Simulation summary

According to HISS, Ag3In (space group C2/m) has a N(E) within ~0.4 eV of EF of 0.257 states/eV per atom.

According to DFT (PBEsol), Cu_Co in MnCo2Al (space group Fm-3m) (12.5% Cu doping) has a N(E) within ~0.4 eV of EF of 0.585 states/eV per atom, a spin polarization near EF of 50.44 %, a M_tot per cell of 16.69 μ_B and a largest single-site spin moment (m_max) of 2.711 μ_B.